Computed values

otherwise hydrogen-saturated 2×1 silicon (001) surface, band of the symmetric Si-H stretch of SiH3 bonded to Ge (2 modes per cell) at the reacting site after the step Si2H6(g) → SiH3* + SiH3* (at the two atoms of one dimer (bare Ge and bare Ge)), 2.4 nm² cell by DFT-PBEsol (remark: the product may have lower forms) -> harmonic wavenumber (intensity-weighted mean) 2130 cm-1